Computed values

When CsCl-type YAu is calculated with DFT-PBEsol, the stiffness matrix element C44 is 38.32 GPa, the Hill-averaged Poisson ratio is 0.333, the longitudinal sound speed in the polycrystalline material is 3.692 km s⁻¹, the transverse elastic wave velocity in the polycrystal is 1.846 km s⁻¹ and the Debye temperature Θ_D from the average sound velocity is 218.8 K.
When ordered ZnS0.5Se0.5 (R3m) is calculated with Stillinger-Weber (force field), the stiffness matrix element C44 is 35.41 GPa.